Computed values

Q: What does ωB97M(2)//PBE0-D3(BJ) give for the gas-phase reaction InF2Cl → InFCl + F (remark: not checked against measurements)?
A: The bond dissociation enthalpy (BDE) at 298 K is 432.6 kJ mol⁻¹.

Q: What does ωB97M-V//PBE0-D3(BJ) in PySCF give for the gas-phase reaction GeCpCl3 → GeCl3 + Cp (remark: not checked against measurements)?
A: The bond dissociation enthalpy (BDE) at 298 K is 258.7 kJ mol⁻¹.

Task: estimate the ωB97M-V//PBE0-D3(BJ) result for the gas-phase reaction GeCl3Br → GeCl3 + Br.
Answer: bond dissociation enthalpy (BDE) at 298 K 298.5 kJ mol⁻¹, Gibbs free energy of reaction at 298 K and 1 bar 257 kJ mol⁻¹, Gibbs free energy of reaction at 500 K and 1 bar 228 kJ mol⁻¹ and Gibbs free energy of reaction at 700 K and 1 bar 199 kJ mol⁻¹

Task: estimate the ωB97M-V//PBE0-D3(BJ) result for the gas-phase reaction TaCl3(NH2)2 → TaCl3(NH2) + NH2 (remark: not checked against measurements).
Answer: bond dissociation enthalpy (BDE) at 298 K 352.5 kJ mol⁻¹, Gibbs free energy of reaction at 298 K and 1 bar 298 kJ mol⁻¹, Gibbs free energy of reaction at 500 K and 1 bar 262 kJ mol⁻¹ and Gibbs free energy of reaction at 700 K and 1 bar 227 kJ mol⁻¹